DFT results

1. Ag$_4$Al$_3$GaSe$_8$ in #1: LDA (remark: doubtful: it includes the strain energy of another functional's geometry) mixing enthalpy with respect to Pna21 AgAlSe$_2$ and Pna21 AgGaSe$_2$ 0.715 meV atom⁻¹
2. spinel GeCu2O4 in I41/amd, Ga substituting for Ge, 1 in 4: HSE06 calculated largest gap near E$_F$ 2.712 eV
3. HfNiSi$_3$ in #65: optPBE-vdW (remark: doubtful: it includes the strain energy of another functional's geometry) enthalpy of formation -0.4 eV/atom
4. Ti$_3$Sn in #221, $\mathrm{Na_{Sn}}$, site fraction 1/8: r2SCAN-L electronic density of states near the Fermi level (within about 0.4 eV) 1.388 states/eV per atom
5. CaYNi$_2$As$_2$ in #164: PBEsol electronic density of states near the Fermi level (within about 0.4 eV) 0.557 states/eV per atom
6. Ti$_2$Ru$_4$PtAl$_3$ in #8, $\mathrm{Zn_{Al}}$ (next to 3 Al, 8 Ru and 3 Ti), site fraction 1/9: r2SCAN+SOC electronic density of states near the Fermi level (within about 0.4 eV) 0.396 states/eV per atom
7. Ta$_5$NbW$_6$ in #71, (001)-oriented surface, 13.6 Å thick layer: PBEsol electronic density of states near the Fermi level (within about 0.2 eV) 0.801 states/eV per atom
8. BaAg$_2$GeS$_4$ in #23: HSE06 calculated E$_g$^dir 2.006 eV